DFT results

compound	space group	system	functional	remark	result
Cu(111) (clean surface)	-	F atom (bonded to S; F-S 1.57 Å; one of 2 alike) of intact adsorbed SF4, coverage 1.14 per nm²	PBEsol ΔSCF on r²SCAN+rVV10 geometries	not checked against measurements	ΔE$_{B}$(F 1s) + Φ(adsorbate-free surface), relative to gaseous SF$_{4}$ F bonded to S at 1.56 Å -3.60 eV
Mo	Im-3m	osmium diffusion by exchange with a vacancy, on Mo's site, paired with a vacancy of Mo	r2SCAN	this method missed its lab check on differences between solutes	activation energy of diffusion with equilibrium vacancies 4.12 eV; Q at fixed vacancy concentration 1.01 eV
HfZrO4	Pc	La on Zr's site next to Y on Zr's site, polar orthorhombic phase, Hf and Zr in alternate (001) planes, charge -1, spin 1/2, about C1 symmetry, nucleus: La with 8 O at 2.29 to 2.94 Å, part of the defect, 2.29 Å from the atom with the most spin	r²SCAN on HSE06 geometries	this charge is never the stable one; the isotropic part lacks core polarization	isotropic HFCC for lanthanum-139 141 MHz; anisotropic ¹³⁹La hyperfine coupling constant b (A∥ = a + 2b) 56.1 MHz
reaction of NH$_{2}$OH, via its O atom, with the ZrO$_{2}$ cluster model Zr(OH)$_{3}$-OZr(OH)$_{3}$ that breaks the Zr–O bond in aqueous solution	-	3 further explicit waters, etchant at 1 mol/L, a path on which the metal first binds the new group	ωB97M-V/SMD//B3LYP-D4	this method missed its lab check; the metal has fewer neighbors than in many solids, so may react far more easily than its film; the metal may hold too few waters; ωB97M-V's barriers on metals are below measured ones; forms with a further bridge, which can be much lower, were left out	gas-phase electronic energy component of the Gibbs free energy of activation at 25 °C 78.8 kJ mol⁻¹; implicit solvation contribution to the free energy barrier at 25 °C -24.6 kJ mol⁻¹; zero-point component ΔE$_{ZPE}$ of the Gibbs activation energy at 25 °C -1.2 kJ mol⁻¹; thermal enthalpy term in the activation free energy at 25 °C -1.8 kJ mol⁻¹; entropic contribution (−TΔS‡) to the Gibbs free energy of activation at 25 °C 2.6 kJ mol⁻¹
interstitial O near the interface of SiO$_{2}$ with the ±c faces of 4H-SiC	-	2.2 Å into the 4H-SiC from interface 2, the C face, (000-1), of 4H-SiC against SiO2, bonded to 3 Si at charge +2, bonded to 1 C + 2 Si at charge -2	HSE06	one site in one model; involves a charge that breaks a bond of the interface's own; the defect moves or rebonds away from this site; its depth differs with its charge	net spin moment of the cell at charge +1 1 μ_B; nearest-neighbour distance of the O atom (O–Si), q = +1 1.715 angstrom; intrinsic atomic orbital (IAO) partial charge of O in charge state +1 -0.80 e; Hirshfeld spin population of the most spin-polarized atom, C, charge state +1 0.43 μ_B
BeSe	F-43m	(1 1 1) surface, 20.9 Å slab, relaxed in the 1×1 cell, cut between atomic planes 2.24 Å apart, with Be outermost on one side and Se on the other, on the side cut with Se outermost, for the Be atom 0.82 Å below the outermost atom	r2SCAN	may depend on the slab's thickness	outward displacement from the ideal bulk position 0.03 angstrom; lateral displacement relative to the bulk-terminated position 0.00 angstrom; q$_{Bader}$ 1.60 e; d$_{min}$(Be-Se) 2.264 angstrom; magnetic moment on the atom 0.00 μ_B
*N$_{2}$H$_{4}$ + *F → *NH$_{2}$NH + *HF on Ir(100)	-	-	harmonic transition-state theory on RPBE//rev-vdW-DF2	a lower minimum lies just before the saddle	lg(k$_{f}$/s⁻¹) at 200 °C, site-normalised, unit coverages 13.0; lg(k$_{f}$/s⁻¹) at 300 °C, site-normalised, unit coverages 13.1; lg(k$_{f}$/s⁻¹) at 400 °C, site-normalised, unit coverages 13.1
SiH3(NMe2) adsorbed on bare tetragonal W2N(001), of the β-Mo2N type	-	coverage 0.68 per nm², reacted: split into SiC2H6N (on W) and 3 × H (on W), 3 Si-H bonds opened	vdW-DF2	the same calculation in r2SCAN+rVV10 missed its lab check; the surface is metastable, as it has a lower form; other products may be lower	reactive chemisorption energy, gas-phase reference (negative = exothermic) -2.78 eV
SiH$_{2}$CH$_{3}$/Si-terminated NiSi$_{2}$(111) with an Ni precoverage of 15.6 nm⁻²	-	1.15 nm² cell	rev-vdW-DF2	this method missed its lab check on clean surfaces	E$_{f}$ [CH$_{4}$(g)/SiH$_{4}$(g)/H$_{2}$(g) reference] -1.49 eV; adsorption energy relative to that on the clean surface (positive = destabilized) -0.99 eV
amorphous In-Zn oxide (In:Zn = 2:1)	-	In atom (with a share of the trapped electrons; neighbours O at 2.14, 2.21, 2.22 and 2.32 Å; nearest metal In at 2.97 Å; 3.24 Å from the defect) at interstitial H (charge -1; as a hydroxyl; nearest metals Zn at 2.5 Å, Zn at 2.6 Å, In at 2.7 Å, In at 2.8 Å and In at 2.9 Å)	r2SCAN	not checked against measurements; a learned potential made the glass; metals trap two of the electrons, and in HSE06 such forms are almost never as stable as charge +1; includes a lasting rearrangement of the glass; without the cell's charged background, about 0.2 eV higher per unit of positive charge; with the core hole its sign may differ	In 1s binding energy shift in the initial-state approximation, relative to the In mean in the pristine film 0.48 eV; ΔE$_{B}$(In 1s, initial state) with respect to the same site in the defect-free cell 0.39 eV
transition state of the gas-phase oxidative addition Rh(Me-amd)(CO)2 + Cl2 → Rh(Me-amd)Cl2(CO)2	-	singlet path; Me-amd: N,N'-dimethylacetamidinate	ωB97X-D3(BJ)	spin-contaminated	magnitude of the imaginary wavenumber 79 1/cm; total Hirshfeld charge of the reactant 1 fragment 0.45 e; magnitude of the net spin population on the first reactant's atoms 0.84
GaAs	-	tungsten substitutional on gallium ($\mathrm{W_{Ga}}$), charge +1, spin 1, about Td symmetry, nucleus: Ga with 4 As at 2.45 to 2.49 Å, 4.04 Å from the atom with the most spin, mean of 12 alike	HSE06	-	site spin magnetisation (Voronoi-cell integration) 0.021 electrons; local s-channel spin population (PAW-sphere projection) 0.007 electrons; site-projected net spin of p character (PAW sphere) 0.015 electrons
Co(acac)2 adsorbed on Co/Si-terminated CoSi(100) precovered with 10.2 H per nm²	-	1.56 nm² cell, acac: acetylacetonate	rev-vdW-DF2	-	total net Bader charge summed over the adsorbate atoms -0.23 e; work-function difference between the surface with and without the adsorbate -1.08 eV; highest harmonic wavenumber of the adsorbate 3099 1/cm
rhombohedral perovskite LaAlO$_{3}$	-	cobalt substitutional on aluminum ($\mathrm{Co_{Al}}$), net spin 0 μB at charge 0 and 1 μB at charge -1, in a metastable form at charge -1	DD-r²SCAN	a lower electronic state was found; a real capture probably passes through an excited state; such barriers missed their lab check, and real ones can be far lower	Marcus activation energy for electron capture by the defect in charge state 0 0.33 eV; hole capture barrier E$_{b}$ (classical, CCD, initial charge state q = -1) 0.86 eV; Marcus activation energy for hole capture by the defect in charge state -1 0.71 eV
bromine loss from adsorbed SiH$_{2}$Br$_{2}$ (SiH$_{2}$Br$_{2}$* → SiH$_{2}$Br* + Br*) on the Si/Ti-terminated C54-TiSi$_{2}$(131) slab with bulk axes a < b < c	-	-	r²SCAN+rVV10//rev-vdW-DF2	the same calculation in rev-vdW-DF2 missed its lab check; an adsorbate has partly split; it probably has a faster way to split	energy barrier for the surface reaction from the adsorbed initial state 0.06 eV
solid C9H27B3N6 (SMILES CN(C)B1N(C)B(N(C)C)N(C)B(N(C)C)N1C)	-	molecular crystal, space group P-1, 2 formula units per primitive cell	r²SCAN-D4//rev-vdW-DF2	the same calculation in rev-vdW-DF2 missed its lab check on differences between like compounds	molar sublimation enthalpy Δ_subH_m(298 K) 103.5 kJ mol⁻¹
GaN	-	complex of a cadmium substitutional on gallium and a boron substitutional on gallium ($\mathrm{Cd_{Ga}}$–$\mathrm{B_{Ga}}$), charge 0, spin 1/2, about C1 symmetry, nucleus: Ga with 4 N at 1.91 to 2.04 Å, 2.04 Å from the atom with the most spin	HSE06	the isotropic part lacks core polarization	⁶⁹Ga A-tensor eigenvalue of least magnitude -75.1 MHz; intermediate-magnitude principal value of the ⁶⁹Ga hyperfine tensor -78.4 MHz; ⁶⁹Ga A-tensor eigenvalue of largest magnitude -81.9 MHz
atomic H adsorbed on Rh(211) precovered with 1.7 (EtCp) per nm²	-	1.78 nm² cell	optB88-vdW//rev-vdW-DF2	the same calculation in rev-vdW-DF2 missed its lab check on clean surfaces; the clean surface's cell may differ in width	adsorption energy relative to that on the clean surface (positive = destabilized) 0.07 eV
isolated Ru adatom at the B-type step of Ru(0001), triangular microfacet, with every third step-edge site occupied by Ta	-	-	PBEsol	the added element's arrangement is assumed	step attachment energy at the ascending step edge, relative to the terrace (negative if bound to the step) -0.711 eV
non-crystalline In–Ga–Zn oxide with [In]:[Ga]:[Zn] = 3:1:2	-	O atom (bonded to 2 In and 1 Zn; 3.45 Å from the defect) at an O vacancy (charge +2; the missing O was bonded to 2 In, 1 Ga and 1 Zn; nearest metals In at 2.0 Å, Ga at 2.1 Å, In at 2.6 Å, Zn at 2.8 Å and Zn at 3.2 Å)	LAK on r²SCAN geometries	such values missed their lab check; a learned potential made the glass; includes a lasting rearrangement of the glass	oxygen-17 quadrupolar coupling C_Q 4.79 MHz
near-interface N vacancy complexed with 2 H atoms for Si$_{3}$N$_{4}$ on the polar faces of Al$_{0.25}$Ga$_{0.75}$N	-	1.2 Å into the amorphous Si3N4 from interface 1, the metal face, (0001), of Al0.25Ga0.75N against Si3N4	r2SCAN	one site in one model; not checked against measurements	energy of reaction for passivation, with the atomic chemical potential fixed by H$_{2}$ molecules and E$_{F}$ at the centre of the Al$_{0.25}$Ga$_{0.75}$N band gap (negative if energy is released) -0.82 eV
alpha-Al$_{2}$O$_{3}$	R-3c	complex of a gallium substitutional on aluminum and a gallium substitutional on aluminum ($\mathrm{Ga_{Al}}$–$\mathrm{Ga_{Al}}$), charge +1, spin 1/2, about C1 symmetry, nucleus: Al with 6 O at 1.85 to 1.97 Å, 3.31 Å from the atom with the most spin	DD-PBE0 on HSE06 geometries	the sign means little, as η is near 1	²⁷Al quadrupolar coupling constant 1.91 MHz
Si dangling bond with three Si back-bonds in the near-interface region of Si(001) covered by Al$_{2}$O$_{3}$	-	0.9 Å into the Si from interface 1, the upper (001) face of Si against Al2O3, total charge 0, reaction: Si-H + NH3 → Si-NH2 + H2	r2SCAN	one path at one site in one model; an end point may not be fully relaxed; more than one step, with one saddle converged; not checked against measurements	transition-state energy E$_{TS}$ referenced to the isolated neutral passivated dangling bond and NH$_{3}$(g) 1.64 eV
decomposition Si$_{3}$H$_{8}$* → SiH$_{3}$SiH$_{2}$* + SiH$_{3}$* at 0.6 iPr-dad nm⁻² precoverage on Ni/Si-terminated NiSi(111)	-	1.54 nm² cell, iPr-dad: 1,4-diisopropyl-1,4-diazabutadiene	harmonic transition-state theory on rev-vdW-DF2	this method missed its lab check on clean surfaces' barriers; an adsorbed state may be short-lived; a lower path, on which other bonds change too, may exist	decadic logarithm of the forward rate coefficient in s⁻¹ at 200 °C 6.4; decadic logarithm of the forward rate coefficient in s⁻¹ at 300 °C 7.1; decadic logarithm of the forward rate coefficient in s⁻¹ at 400 °C 7.6